{"formula": "an extra Sc atom in fluorosilicate glass (SiOF) with 7% F", "case": "charge +3, Fermi level at mid-gap, mean over cells' lowest sites", "xc": "r²SCAN", "remark": "not checked against measurements; the glass is a bond-switching model", "solution energy (against bulk Sc) [eV]": 2.08, "solution energy (against a free Sc atom) [eV]": -1.93}
{"formula": "bare Au(111) substrate", "case": "ordered monolayer of the alcohol C8H18O (R-OH → RO* + ½ H2, R = octyl), coverage 3.92 molecules nm⁻², 2 per surface cell", "xc": "optB88-vdW on rev-vdW-DF2 geometries", "remark": "this kind of calculation missed its lab check; such changes were mostly too negative; noisy by about 0.05 eV; without the herringbone reconstruction", "change in work function on coating [eV]": -0.72}